Formula & Space group & System & Method & Remark & Result \\
\hline
CaGeNi & #129 & structure optimized with r2SCAN & LAK & - & resistivity–mean free path product for transport along a, constant-λ approximation 9.28 ×10⁻¹⁶ Ω m²; ρ₀λ product along c (constant mean free path approximation) 29.5 ×10⁻¹⁶ Ω m²; ρ_0λ from the directionally averaged conductivity in the constant-mean-free-path approximation 12.0 ×10⁻¹⁶ Ω m² \\
isolated neutral Ne–Co atom pair & - & state: lowest found, energy reference: free atoms & scalar-relativistic CCSD(T) & not checked against measurements & two-body interaction energy at 1 Å separation 43.21 eV; two-body interaction energy at 1.1 Å separation 26.74 eV; two-body interaction energy at 1.2 Å separation 16.65 eV; two-body interaction energy at 1.3 Å separation 10.40 eV; two-body interaction energy at 1.4 Å separation 6.642 eV; two-body interaction energy at 1.5 Å separation 4.456 eV \\
Mo(NH)(CO)₄ adsorbed on the Mo/N-terminated (001) surface of β-Mo₂N & - & - & rev-vdW-DF2 & some starts fell apart, so it may be short-lived & net charge of the adsorbed species by Bader analysis -2.47 e; adsorption-induced work function shift Δφ for a surface area of 1.62 nm² per adsorbate 0.60 eV; highest-frequency harmonic mode of the adsorbate 3359 1/cm \\
the reaction CHNH2* → CNH2* + H* on Cu(111) & - & - & RPBE//rev-vdW-DF2 & not checked against measurements & ΔE of reaction with adsorbates at infinite separation 0.20 eV \\